Computed values

La3Cu2Zn2As4 [P-3m1]
functional: r2SCAN
Zn 3d orbital occupancy per atom: 10
centroid of the occupied Zn 3d PDOS (E_F = 0): -8.24 eV
As 4s orbital occupancy per atom: 1.6
centroid of the occupied As 4s PDOS (E_F = 0): -11.78 eV
As 4p orbital occupancy per atom: 4.1
centroid of the occupied As 4p PDOS (E_F = 0): -3.64 eV

In4SnS8 [R3m]
functional: HSE06
calculated smallest direct gap: 1.29 eV
calculated energy gap including spin-orbit interaction: 1.25 eV
calculated minimum vertical band gap in the presence of SOC: 1.27 eV
measured: In4SnS8 (cubic, Fd-3m): optical gap 2.08 eV (powder, 298 K, diffuse reflectance Tauc plot)

ScZrGaAl [P2/m]
functional: r2SCAN
Drude plasma energy ħΩ_p: 3.81 eV
rms band velocity at the Fermi level: 4.31 ×10⁵ m/s
product of resistivity and mean free path: 15.5 ×10⁻¹⁶ Ω m²
minimum plasma energy ħω_p: 3.70 eV
max. plasma freq.: 3.99 eV
electrical resistivity times electron mean free path (ρ·λ) for transport along the best axis: 14.9 ×10⁻¹⁶ Ω m²

HfV4Mo5 [P4/mmm]
functional: r2SCAN
hyperbolic window width: 0.00 eV
average interband dielectric loss factor ε″ over the 800–2500 nm band: 44

Pd2Pt5Ag [Pbam]
functional: r2SCAN
Pd 4d orbital occupancy per atom: 9.2
centroid of the occupied Pd 4d PDOS (E_F = 0): -2.71 eV
Pt 5d orbital occupancy per atom: 9.0
centroid of the occupied Pt 5d PDOS (E_F = 0): -3.06 eV
Ag 4d orbital occupancy per atom: 9.8
centroid of the occupied Ag 4d PDOS (E_F = 0): -4.32 eV

MgZr5Sb3 [P63/mcm]
functional: r2SCAN
magnitude of C_Q(Sb): 43.4 MHz
highest Sb NQR frequency: 12.5 MHz

Sr2Cu3P4 [Ibam]
functional: r2SCAN
ε_2^inter(3 eV): 9.9
ε_2^inter(5 eV): 8.7

Cu2Zn8Ga [C2/m]
functional: r2SCAN
Fermi-level DOS projected onto Cu 3d orbitals (per eV per Cu atom): 0.043
Fermi-level DOS projected onto Zn 3d orbitals (per eV per Zn atom): 0.005
Fermi-level DOS projected onto Ga 4s orbitals (per eV per Ga atom): 0.044
Fermi-level DOS projected onto Ga 4p orbitals (per eV per Ga atom): 0.28